Crystal	Symmetry	Case	Theory	Electronic density of states near the Fermi level (within about 0.4 eV) [states/eV per atom]
In3AsSb2	Cm	neutral As-on-Sb antisite (next to 5 In and 1 Sb), 24-atom cell	PBEsol	0.370